DFT results

At the r²SCAN level, the (010) surface of σ-Ni2P2O7 (P21/c) (9.8 Å film) (remark: not the ground state) shows an ionization potential of 7.04 eV.

At the rSCAN level, a two-dimensional crystal of AsClSe (P3m1) (layer count 2) (remark: doubtful) shows an ionization potential of 4.70 eV.

According to DFT-LDA, the (110) surface plane of yttrium tantalum iridium antimonide (YTaIr2Sb2) (Pmn21) (film 12.0 angstroms in thickness) has an ionization potential of 3.73 eV.

At the rVV10 level, a sheet of In7GaSe5S3 (Pm) (2 layers) (remark: doubtful) shows an ionization potential of 5.75 eV.